{"compound": "Ca₃ZnO₄", "space_group": "P6̄m2", "method": "PBE", "minimum optical phonon frequency ω_min at the Γ point (imaginary modes negative) [1/cm]": 102.3}
{"compound": "BaPbZr₂O₆", "space_group": "Cm", "method": "PBEsol", "minimum optical phonon frequency ω_min at the Γ point (imaginary modes negative) [1/cm]": -28.80}